Calculated properties

Mg6SSe5 (Cm) was studied in DFT-r2SCAN, where its mean distance from Mg to its 4 nearest neighbours equals 2.552 Å.